GaN(0001), with OH on three in four of the top Ga atoms and H2O on the rest, Mo atom (in F6Mo; bonded to 6 F, and to O of the surface) of reacted MoF6 (turned into F6MoO (with O from the slab, on Ga)), coverage 0.95 per nm² by r2SCAN ΔSCF on r2SCAN+rVV10 geometries (remark: its lab check passed, but had no case like this; the slab has an unscreened polarization field; the surface is metastable, as it has a lower form; the slab's own field lowers the top's lines by roughly 0.2 eV against the substrate's; its calibration, in a metal, may not carry over; other products may be lower; less sure, as electrons probably drifted into a level that the hole pulls down; functionals disagree widely; less sure for a transition metal in a compound) => Mo 3d5/2 binding energy (referenced to the vacuum level of the adsorbate-free surface, calibrated to one measured line) 239.31 eV
vacuum-separated ZrO2 (111) slab containing 6 cation planes and constructed from the non-centrosymmetric orthorhombic structure (space group Pca2_1), polarization along c, 1 OH⁻ adsorbed on the positive surface and 1 H⁺ on the negative surface per 46 Å² cell by r2SCAN+rVV10 (remark: not checked against measurements; sensitive to the arrangement of H) => vacuum level (VL) offset of the +P face with respect to the −P face 0.44 eV, ionisation energy minus that of the adsorbate-free film (taken from the bulk valence band edge, mean of both sides) -0.78 eV
anatase TiO2 (I41/amd), vanadium (V, which isn't a vacancy) on Ti's site, charge +2, spin 1/2, about C1 symmetry, nucleus: O with 1 V at 1.91 Å and 2 Ti at 1.99 to 2.01 Å, 2.64 Å from the atom with the most spin by r2SCAN on HSE06 geometries (remark: a lower, rearranged state exists) => nuclear quadrupole coupling constant of ¹⁷O -2.25 MHz, N↑ − N↓ in the atom's Voronoi cell 0.050 electrons
TiSi2 (Fddd), Y dopant on a Ti site by RPBE on r2SCAN geometries (remark: not checked against measurements) => solution energy of Y relative to bulk Y and bulk Ti 2.03 eV
single titanium atom on the (110) face of rhodium by r2SCAN+rVV10 (remark: this method missed its lab check on metal adatoms; the adatom is metastable, as it's lower once it enters or rearranges the surface; the slab's magnetism may be an artefact) => atomic adsorption energy with respect to the isolated atom (negative means binding) -6.443 eV
non-crystalline In–Ga–Zn oxide with [In]:[Ga]:[Zn] = 3:2:1, In atom (with a share of the trapped electrons; neighbours O at 2.25, 2.30, 2.31, 2.34 and 2.44 Å; nearest metal In at 3.09 Å; 3.0 Å from the defect) at interstitial H (charge -1; as a hydroxyl; nearest metals Ga at 2.5 Å, In at 2.7 Å, In at 2.9 Å, In at 2.9 Å and In at 3.0 Å) by r²SCAN (remark: a learned potential made the glass; it may ionize in a larger cell; metals trap two of the electrons, and in HSE06 such forms are almost never as stable as charge +1; includes a lasting rearrangement of the glass) => Δn_s in the atomic sphere relative to the same atom without the defect 0.14
aqueous silicon oxynitride etch step in which water breaks the Si-O bond of the model cluster Si(NH2)(OH)2-OSiH3 with the help of NH3, 3 added explicit waters, c(etchant) = 1 mol/L, associative path instead of the lowest path located by ωB97M-V/C-PCM//B3LYP-D4 (remark: this method missed its lab check) => ΔG‡(25 °C, largest rise from reactants or any earlier minimum) 65.9 kJ mol⁻¹
amorphous In-Ga-O with In:Ga = 2:1, O atom (bonded to 3 In; 1.54 Å from the defect) at an O vacancy (charge +2; the missing O was bonded to 3 In; nearest metals In at 1.8 Å, In at 2.1 Å, In at 2.5 Å, In at 3.3 Å and Ga at 3.3 Å) by LAK on r2SCAN geometries (remark: such values missed their lab check; a learned potential made the glass; includes a lasting rearrangement of the glass) => ¹⁷O C_Q 4.53 MHz
reaction Pt(CH3)3Cp(g) + 8 N2H4(g) → Pt(s) + 8 HCN(g) + 7 H2(g) + 8 NH3(g) by ωB97M-V with measured sublimation enthalpies (remark: this method missed its lab check) => ΔH_r at 298 K -2.32 eV
elementary step C2H2* → CHC* + H* at the Co/Si-terminated (110) surface of CoSi2 by RPBE//rev-vdW-DF2 (remark: not checked against measurements) => reaction energy with each species adsorbed separately 1.07 eV
Ti2AlC (P63/mmc), Pt migration by the vacancy mechanism, on Al's site, paired with a vacancy of Al by optB86b-vdW on r2SCAN geometries (remark: the same calculation in r2SCAN missed its lab check; diffusion in real samples may be far faster) => activation energy of diffusion with equilibrium vacancies, referenced to bulk Al 3.66 eV
HCl-treated Si(111) (starting termination of one H per top Si, uptake of 2.6 HCl per nm²), recoil ejection of Si from the surface, kick along the outward normal to the Si atom and not to its ligands, which has 1 Si-Si and 3 Si-Cl bonds to the surface or its ligands and lies 0.82 Å below the highest atom, 1.15 nm² cell at 0 K by r2SCAN molecular dynamics (remark: this method missed its lab check on differences between elements' cohesive energies; may be off, as the trajectory didn't conserve energy well) => critical recoil energy for the Si to be ejected as SiCl3 4.61 eV
first-order saddle point along the gas-phase abstraction path from IrH(PF3)4 + CH3 to Ir(PF3)4 + CH4, on the doublet surface by ωB97X-D3(BJ) => r(Ir–H) for the bond being broken 1.67 Å, Mayer bond order for the Ir-H bond being cleaved 0.61, distance between the C and H atoms of the bond being made 1.86 Å, Mayer bond order of the forming C-H bond 0.15
a 5-atom Ru cluster on α-cristobalite SiO2(101) with 2.4 OSiMe3 and 2.4 OH per nm², lowest form found, unreacted with the surface by rev-vdW-DF2 (remark: the same calculation in r2SCAN+rVV10 missed its lab check; may include a change of the surface itself; an atom lies within the surface; rests on an intact structure that is metastable against reacting with the surface) => E_b = [n E_adatom/slab − E_cluster/slab − (n − 1) E_slab]/n 2.87 eV, energy to remove one atom from the cluster as an isolated adatom 4.09 eV, energy per atom relative to the bulk metal 3.22 eV, average binding energy per atom of the supported cluster, free-atom reference (positive = bound) 3.94 eV, energy required to break up into separate 3- and 2-atom clusters on the surface 5.48 eV
gaseous IrI4, name: iridium tetraiodide by G0W0@ωB97X-D3(BJ)//ωB97X-D3(BJ) (remark: not checked against measurements) => binding energy of the occupied level numbered 7 from the HOMO, degenerate sets counted once 10.4 eV, binding energy of the occupied level numbered 8 from the HOMO, degenerate sets counted once 10.6 eV, binding energy of the occupied level numbered 9 from the HOMO, degenerate sets counted once 11.1 eV, binding energy of the occupied level numbered 10 from the HOMO, degenerate sets counted once 11.8 eV, binding energy of the occupied level numbered 11 from the HOMO, degenerate sets counted once 12.2 eV, binding energy of the occupied level numbered 12 from the HOMO, degenerate sets counted once 12.3 eV
dissociation of adsorbed N2H4 into adsorbed NH2NH and H on CH2CHCHCH2-precovered Mo(110) (1.8 CH2CHCHCH2 per nm²), simulation cell of 1.12 nm² in the surface plane by rev-vdW-DF2 (remark: this method missed its lab check on clean surfaces' barriers; the layer has a lower arrangement that the search missed; any barrier to entering the layer is left out) => saddle-point energy with respect to the gaseous reactant -0.91 eV
intermediate of the gas-phase ligand exchange Ru(acac)2(CO)2 + AlCl3 → Ru(acac)Cl(CO)2 + Al(acac)Cl2, singlet, with both the old and the new bonds; acac: acetylacetonate by ωB97X-D3(BJ) => distance between the Al and O atoms that become bonded in the reaction 1.90 Å, Mayer bond order (MBO) of the Al–O bond created during the reaction 1.11
gas-phase reaction of AlH(CH3)2 with CH3CH(CH3)OH to form Al(CH3CH(CH3)O)(CH3)2 by proton transfer and H2 elimination by ωB97X-D3(BJ) => interatomic distance R(Al-O) of the newly created bond in the first product 1.70 Å, Al–O Mayer bond order in the first product (new bond) 1.14, Al Hirshfeld charge (first product) 0.61 e, bond length d_H-H (new bond in product 2) 0.76 Å, H–H Mayer bond order (newly formed bond, second product) 1.00
MgZnO2(Pmc21):Al_Mg 6.25%, 1.3×10²¹ cm⁻³, ordered alloy, neutral dopants in a periodic supercell, undoped r2SCAN lattice parameters, without SOC by HSE06 on r2SCAN geometries (remark: this method missed its lab check) => BM shift (undoped host, RBA, same electron density n) 1.117 eV, optical mass m_opt of the unperturbed host bands filled to the same electron concentration 0.488 m_e, unscreened intraband plasma energy ħω_p of the dopant-free host with the Fermi level rigidly shifted to the same electron density 1.93 eV
SiO2/4H-SiC structure with polar interfaces, Si atom (bonded to 3 C at 1.85 to 1.87 Å and 1 Si at 2.25 Å; bonded to the added Si; 1.4 Å into the 4H-SiC from the interface at the C face (000-1) of 4H-SiC) at Si on C's site (charge +1; spin moment 1 μB; 0.4 Å into the 4H-SiC from the interface at the C face (000-1) of 4H-SiC) in a stack by HSE06 (remark: one small model of the interface) => Si IAO charge (ground state) 0.88 e
clean Al(111) surface, band of the antisymmetric Ru-Al stretch of Al bonded to eight Al and Ru (mixed with the motion of the slab's own bonds; one mode per cell) at the reacting site after the step RuCp2 → Ru(C5H5)* + C5H5*, lateral cell size 1.1 nm² by r2SCAN+rVV10 (remark: such values missed their lab check in r2SCAN+rVV10; the product may have lower forms; less sure, as it couples to atoms that were held) => harmonic wavenumber 399 cm-1, harmonic band position after H → D exchange 399 cm-1
ceria (CeO2) (Fm-3m), Mn on Ce's site, with the pure elements as reservoirs by rev-vdW-DF2 with HSE06 band edges (remark: not checked against measurements) => formation energy ΔE_f with the Fermi level at the center of the bandgap 7.70 eV, stable charge state q at midgap E_F -1 e
layered hexagonal (held flat) GaN with Be on 25% of the cation sites and Hf on 25% of the cation sites, stress-free, one quasi-random Ga24Be12Hf12N48 cell by r2SCAN+rVV10 => mean net Bader charge of Ga 1.66 e, mean net Bader charge of Be 1.74 e, mean net Bader charge of Hf 2.35 e, mean net Bader charge of N -1.85 e
Mg diffusion along the coincidence interface of Cu(111) with C-terminated 3C-SiC(-1-1-1), matched at 13:9 surface cells, rotated by 13.9°, SiC strained by -1.4% and -1.4% by RPBE (remark: the same calculation in r2SCAN missed its lab check; an idealized interface) => Q along [-101] (formation + migration) 1.04 eV, Q along [1-21] (formation + migration) 1.04 eV, minimum activation energy over directions, referenced to bulk diffusion -0.50 eV, activation energy in the easiest direction minus the bulk value, plus the segregation energy -1.40 eV